Calculated properties

* hydroxylated m-HfO<sub>2</sub>(-111) with terminal and bridging OH coverages of 2.3 and 2.3 nm⁻², surface O atom (bonded to 2 Hf, and to Hf of the adsorbate; 0.7 Å below the adsorbate-free surface's top heavy atom) beside the adsorbed product of the step O-H* + O-Hf(NEtMe)3* → (O)2Hf(NEtMe)2* + HNEtMe (earlier: Hf(NEtMe)4 binds at O-H and loses NEtMe as HNEtMe), coverage = 0.76/nm2: r²SCAN on r²SCAN+rVV10 geometries (remark: the product may have lower forms) Bader charge of O (ground state) -1.31 e, Bader charge of O (with the core hole, counting its charge) -0.79 e
* α-cristobalite SiO<sub>2</sub>(101) surface with 4.9 single silanol groups per nm², surface O atom (bonded to Si, and to Ta of the adsorbate; 0.3 Å below the adsorbate-free surface's top heavy atom) beside the adsorbed product of the step Ta-O-H* + HfCl4 → Ta-O-HfCl3* + HCl (earlier: TaCl5 binds at O-H and loses Cl as HCl, then H2O replaces the grafted group's Cl with OH, releasing HCl (four times)), coverage = 0.61/nm2: r²SCAN on r²SCAN+rVV10 geometries (remark: the product may have lower forms) Bader charge of O (ground state) -1.41 e, Bader charge of O (with the core hole, counting its charge) -0.82 e
* a-Al<sub>2</sub>O<sub>3</sub> (7.2 OH/nm²), surface O atom (bonded to 3 Al, and to Ta of the adsorbate; 1.7 Å below the adsorbate-free surface's top heavy atom) beside intact adsorbed TaF5, coverage = 0.90/nm2: r²SCAN on r²SCAN+rVV10 geometries (remark: one small patch, and a learned potential made the glass; the surface is metastable, as it has a lower form; a bond of the surface opens) Bader charge of O (ground state) -1.56 e, Bader charge of O (with the core hole, counting its charge) -0.92 e
* a-InGaZnO<sub>4</sub> (6.9 OH/nm²), O atom (in ClMoO2; bonded to Mo; accepting an H bond from O; one of 2 alike) of reacted MoO2Cl2 (split into ClMoO2 (on O) and Cl (on Ga)), coverage = 0.86/nm2: r²SCAN on r²SCAN+rVV10 geometries (remark: one small patch, and a learned potential made the glass; the surface is metastable, as it has a lower form; other products may be lower) Bader charge of O (ground state) -0.89 e, Bader charge of O (with the core hole, counting its charge) -0.58 e, adsorbate's gain of Bader electrons with the core hole (which overstates the charge transfer) 0.30, range of the initial-state O 1s shifts over the like atoms (highest less lowest) 0.14 eV
* bare monoclinic ZrO2(-111), surface O atom (bonded to 3 Zr, and to W of the adsorbate; 0.5 Å below the adsorbate-free surface's top heavy atom) beside reacted WF6 (split into F5W (on O and Zr) and F (on Zr)), coverage 0.75 per nm²: r²SCAN on r²SCAN+rVV10 geometries (remark: other products may be lower) Bader charge of O (ground state) -1.22 e, Bader charge of O (with the core hole, counting its charge) -0.78 e